Crystal  Symmetry  Case  Functional  Result
HfAs2  Pnma  -  DFT (r2SCAN)  density 9.70 g/cm³; energy above competing phases -29 meV/atom; cohesive energy 4.90 eV/atom; states at Fermi level 0.09 per eV per atom
Li2SrCoO4  I-42m  (001) surface  DFT (r2SCAN)  ionization energy 4.5 eV